Within rev-vdW-DF2//r²SCAN+rVV10, the reaction [C4H9S]* + HfCp(OMe)3 → OMe* + [C4H9S]Hf(C5H5)(OMe)2 (HfCp(OMe)3 = (cyclopentadienyl)trimethoxohafnium) at a full inhibitor layer of butanethiol (bound by BuSH + OH* → C4H9S* + H2O; 3.3 per nm²) on a-HfO<sub>2</sub> slab with 6.7 surface OH per nm² (1.19 nm² surface unit cell) (remark: not checked against measurements; one patch of a glass that a learned potential made) is found to have a ΔE<sub>rxn</sub> (separated reactants → separated products) of 0.09 eV. The reaction [C6H6N]* + HfCp2Cl2 → Cl* + [C6H6N]Hf(C5H5)2Cl* (HfCp2Cl2 = dichlorobis(cyclopentadienyl)hafnium) at a full inhibitor layer of aniline (bound by aniline → C6H6N* + ½ H2; 2.7 per nm²), less one molecule per cell, on bare W(110) (1.48 nm² cell) was studied in r²SCAN+rVV10 (remark: not checked against measurements), where its reaction energy from the separated reactants to the adsorbed products equals -1.09 eV. The reaction Co(iPr-amd)2 → C16H33CoN4* + H* (by C-H scission, with the H going to the surface's N; Co(iPr-amd)2 = bis(N,N'-diisopropylacetamidinato)cobalt) on pristine TiN(100) (1.78 nm² surface unit cell) was studied in RPBE//r²SCAN+rVV10 (remark: not checked against measurements), where its reaction energy from the separated reactants to the adsorbed products equals 2.61 eV. The reaction Ru(EtCp)2 → C14H17Ru* + H* (by C-H scission, with the H going to the surface's O; Ru(EtCp)2 = bis(ethylcyclopentadienyl)ruthenium) at a full inhibitor layer of aniline (bound by aniline → C6H6N* + ½ H2; 4.0 per nm²), less one molecule per cell, on Ru(0001)-(2×2)-O (0.25 ML, hcp sites) (1.76 nm² surface unit cell) was studied in rev-vdW-DF2//r²SCAN+rVV10 (remark: not checked against measurements), where its reaction energy from the separated reactants to the adsorbed products equals 0.27 eV. Within rev-vdW-DF2//r²SCAN+rVV10, the reaction AlH3(NMe3) → AlH3* + NMe3 (AlH3(NMe3) = trihydrido(trimethylamine)aluminium) at a full inhibitor layer of (dimethylamino)trimethylsilane (bound by SiMe3(NMe2) + H* → SiC3H9* + C2H7N; 2.8 per nm²), less one molecule per cell, on amorphous SiO2 with 4.1 OH per nm² (1.45 nm² cell) (remark: not checked against measurements; one patch of a glass that a learned potential made; the slab has a lower form) is found to have a ΔE<sub>rxn</sub> (separated reactants → separated products) of 0.48 eV. Within rev-vdW-DF2//r²SCAN+rVV10, the reaction HfCl4 → HfCl3* + Cl* at a full inhibitor layer of diethyl disulfide (bound by Et2S2 → 2 C2H5S*; 2.7 per nm²) on Cu (111), bare (1.48 nm² surface unit cell) (remark: not checked against measurements; the inhibitors move aside, over an unknown barrier) is found to have a reaction energy from the separated reactants to the adsorbed products of -0.14 eV.